Boltzmann transport at a constant relaxation time (r2SCAN's bands fitted to HSE06's, with spin-orbit coupling) predicts that Al2SnTe [I-42d] (temperature: 600, bands: hse06, doping: 19) has a Seebeck coefficient at 600 K and an electron concentration of 10¹⁹ cm⁻³ in the constant relaxation time approximation of -420 μV/K, a conductivity effective mass m*_c for 10¹⁹ cm⁻³ n-type doping at 600 K of 0.44 m_e, an n-type complexity factor N_v*K* at 600 K and n = 10¹⁹ cm⁻³ of 5.2, a (S²σ)_max for electron doping (CRTA, τ = 10 fs, T = 600 K) of 66.7 μW/(cm K²), a maximum n-type power factor along the best axis at 600 K (τ = 10 fs) of 74.7 μW/(cm K²) and a thermoelectric power factor (PF) anisotropy ratio, best/worst axis, with electron doping optimized for the best axis (T = 600 K) of 1.5.

DFT (r2SCAN) gives ZrTa2N [P4/nmm] a shear modulus μ of 81 GPa and an elastic modulus (E) of 216 GPa.